Simulation summary

formula	space group	theory	result	measured
orthorhombic titanium orthosilicate	Pmn21	DFT-PBE	density ρ 4.117 g/cc; mean nearest-neighbor separation 1.842 Å; a 2.835 Å; unit cell dimension b 8.992 Å; cell length c 4.429 Å; mean bond length at the Ti site for 6-fold coordination 1.960 Å	-
monoclinic AuGaGeTe2Se2	C2	DFT-PBE	density ρ 6.151 g/cc; mean nearest-neighbor separation 2.543 Å; a 8.315 Å; unit cell dimension b 11.30 Å; cell length c 5.907 Å; β (conventional cell) 132.9 °	-
monoclinic In2ScAlO6	Cm	DFT-PBE	density ρ 5.409 g/cc; mean nearest-neighbor separation 1.998 Å; a 11.72 Å; unit cell dimension b 3.182 Å; cell length c 6.779 Å; β (conventional cell) 105.1 °	-
NiPd3Pt2Si3	Amm2	DFT-PBE	density ρ 11.14 g/cc; mean nearest-neighbor separation 2.418 Å; a 3.613 Å; unit cell dimension b 11.14 Å; cell length c 6.310 Å; mean bond length at the Pd site for 4-fold coordination 2.579 Å	-
orthorhombic Ga2Al2SbAs3	Fmm2	DFT-PBE	density ρ 4.462 g/cc; mean nearest-neighbor separation 2.509 Å; a 8.287 Å; unit cell dimension b 8.294 Å; cell length c 11.69 Å; mean bond length at the As site for 4-fold coordination 2.501 Å	-
TiGeO4	I41md	DFT-PBE	density ρ 4.981 g/cc; mean nearest-neighbor separation 1.918 Å; a 6.437 Å; cell length c 5.938 Å; mean bond length at the Ge site for 6-fold coordination 1.930 Å; mean bond length at the Ti site for 6-fold coordination 1.970 Å	-
vacancy-ordered double perovskite rubidium hexachlorostannate(IV)	-	DFT-PBEsol	density ρ 3.249 g/cc; mean nearest-neighbor separation 2.695 Å; a 10.09 Å; mean bond length at the Rb site for 12-fold coordination 3.568 Å	a = 10.12 Å (K2PtCl6 type (J11))
cubic BaTiO3	Pm-3m	DFT-PBEsol	density ρ 6.179 g/cc; mean nearest-neighbor separation 2.151 Å; a 3.972 Å; mean bond length at the Ba site for 12-fold coordination 2.809 Å	density 6.017 g/cm³ (cubic, above 393 K), a = 4.012 Å (cubic perovskite, cubic phase, stable above 393 K)
monoclinic ScAlInN3	Cc	DFT-PBE	density ρ 4.668 g/cc; mean nearest-neighbor separation 1.981 Å; a 10.24 Å; unit cell dimension b 5.906 Å; cell length c 6.368 Å; β (conventional cell) 122.3 °	-
orthorhombic V2TaNbO8	Pmm2	DFT-PBEsol	density ρ 3.944 g/cc; mean nearest-neighbor separation 1.859 Å; a 3.889 Å; unit cell dimension b 6.138 Å; cell length c 8.885 Å; mean bond length at the Nb site for 5-fold coordination 1.965 Å	-
orthorhombic ZrV2W3Si3	Amm2	DFT-r2SCAN	density ρ 10.22 g/cc; mean nearest-neighbor separation 2.515 Å; a 3.263 Å; unit cell dimension b 12.00 Å; cell length c 6.877 Å; mean bond length at the Zr site for 11-fold coordination 2.845 Å	-
ZrTiSi2O8	P3	DFT-PBE	density ρ 2.254 g/cc; mean nearest-neighbor separation 1.717 Å; a 5.343 Å; cell length c 9.632 Å; mean bond length at the Zr site for 4-fold coordination 1.961 Å; mean bond length at the Ti site for 4-fold coordination 1.815 Å	-
L10 CoPd	-	DFT-PBE	density ρ 10.27 g/cc; mean nearest-neighbor separation 2.659 Å; mean bond length at the Pd site for 12-fold coordination 2.664 Å; mean bond length at the Co site for 12-fold coordination 2.664 Å	-
Co2TiSnO6	R3	DFT-PBE	density ρ 5.715 g/cc; mean nearest-neighbor separation 1.982 Å; a 5.213 Å; cell length c 14.09 Å; mean bond length at the Ti site for 6-fold coordination 2.013 Å; mean bond length at the Sn site for 6-fold coordination 2.110 Å	-
rhombohedral PbGe4C5	R3m	DFT-PBEsol	density ρ 7.098 g/cc; mean nearest-neighbor separation 1.989 Å; a 3.321 Å; cell length c 41.00 Å; mean bond length at the Ge site for 4-fold coordination 2.006 Å	-
orthorhombic Hf2Nb3CN4	Immm	DFT-PBE	density ρ 10.34 g/cc; mean nearest-neighbor separation 2.221 Å; a 3.168 Å; unit cell dimension b 4.447 Å; cell length c 16.04 Å; mean bond length at the Hf site for 6-fold coordination 2.235 Å	-